Task: estimate the DFT (LDA) result for rhombohedral YLaSeTe (R3m).
Answer: energy of formation -1.76 eV/atom

Task: estimate the DFT-PBEsol result for hexagonal MoZr2B6 (P6/mmm).
Answer: energy of formation -0.82 eV/atom

Q: What does DFT-r2SCAN give for monoclinic AuK4HCl2 (P2/m)?
A: The energy of formation is -1.22 eV/atom.

Task: estimate the SevenNet-l3i5 (machine-learned potential) result for triclinic Ru3As7P5 (P1).
Answer: energy of formation -0.29 eV/atom

Task: estimate the DFT-HSE06 result for CdZn2SeTe2 (P2).
Answer: energy of formation -0.52 eV/atom

Q: What does DFT-HSE06 give for In3AlBi4 (Pm)?
A: The energy of formation is -0.04 eV/atom.

Q: What does DFT-HSE06 give for HfVTi2N4 (I4/mmm) (remark: not the ground state; doubtful: it includes the strain energy of another functional's geometry)?
A: The energy of formation is -1.57 eV/atom.

Task: estimate the DFT (LDA) result for rhombohedral AlCsC2S6 (R-3) (remark: doubtful: it includes the strain energy of another functional's geometry).
Answer: energy of formation -0.35 eV/atom

Q: What does DFT-HSE06 give for monoclinic Ti2Hf2CN (Pm) (remark: doubtful: it includes the strain energy of another functional's geometry)?
A: The energy of formation is -1.01 eV/atom.

Task: estimate the DFT-r2SCAN result for orthorhombic InAgS2 (Pmn21).
Answer: energy of formation -0.51 eV/atom

Q: What does DFT (LDA) give for rhombohedral HgMg2I4 (R-3m)?
A: The energy of formation is -1.18 eV/atom.

Task: estimate the optB86b-vdW result for YAuAgAl (F-43m).
Answer: energy of formation -0.57 eV/atom

Q: What does vdW-DF-cx give for monoclinic PtHfS2Se2 (Cm) (remark: doubtful: it includes the strain energy of another functional's geometry)?
A: The energy of formation is -1.00 eV/atom.

Q: What does DFT-r2SCAN give for tetragonal W6AlTa (P4/mmm)?
A: The energy of formation is 0.04 eV/atom.

Q: What does PET-OMAD-S (machine-learned potential) give for hexagonal Ga2InSb3 (P63mc)?
A: The energy of formation is -0.09 eV/atom.

Task: estimate the DFT-r2SCAN result for orthorhombic TiNbC (Pmmn).
Answer: energy of formation -0.65 eV/atom

Q: What does r²SCAN+D3(BJ) give for rhombohedral ordered Al0.8Ga0.2N (R-3m)?
A: The energy of formation is -1.27 eV/atom.

Q: What does DFT-HSE06 give for tetragonal AgLi3Y2Ba2 (I4mm)?
A: The energy of formation is 0.04 eV/atom.

Task: estimate the SevenNet-0 (machine-learned potential) result for Cd3Be3S5Te (P3m1).
Answer: energy of formation -0.63 eV/atom

Q: What does PBEsol+D3(BJ) give for hexagonal BaHOBr (P63mc) (remark: doubtful: it includes the strain energy of another functional's geometry)?
A: The energy of formation is -2.19 eV/atom.

Q: What does DFT-PBEsol give for Heusler AlCo2Nb (Fm-3m)?
A: The energy of formation is -0.44 eV/atom.

Q: What does TPSS give for tetragonal NiZnMg2 (P4/mmm)?
A: The energy of formation is -0.06 eV/atom.

Q: What does optB88-vdW give for orthorhombic SrO3 (Aea2)?
A: The energy of formation is -1.77 eV/atom.

Task: estimate the AM05 result for AlB2-type CaSi2 (P6/mmm) (remark: doubtful: it includes the strain energy of another functional's geometry).
Answer: energy of formation -0.37 eV/atom
Experiment gives CaSi2 (C12, R-3m) a formation enthalpy of -151 kJ/mol (298 K).

Q: What does DFT-r2SCAN give for tetragonal Nb2Ta2GeSi (P4mm)?
A: The energy of formation is -0.40 eV/atom.

Q: What does PET-OMAD-S (machine-learned potential) give for tetragonal Ru2VSi (P4/mmm)?
A: The energy of formation is -0.55 eV/atom.

Task: estimate the DFT-PBEsol result for Sn3Se2I2 (C2/m).
Answer: energy of formation -0.54 eV/atom

Q: What does rev-vdW-DF2 give for trigonal CdPb2S2Se (P3m1)?
A: The energy of formation is -0.63 eV/atom.

Q: What does DFT-r2SCAN give for tetragonal NiSrSi (P4/nmm)?
A: The energy of formation is -0.52 eV/atom.

Task: estimate the DFT-PBEsol result for tetragonal InCdIr4Sr4Si2 (I4mm).
Answer: energy of formation -0.48 eV/atom

Q: What does LAK give for tetragonal Ga2AgKS4 (I-42m) (remark: doubtful: it includes the strain energy of another functional's geometry)?
A: The energy of formation is -0.90 eV/atom.

Task: estimate the PBEsol+D3 result for tetragonal Bi2MgSrCs2 (P-4m2).
Answer: energy of formation -0.63 eV/atom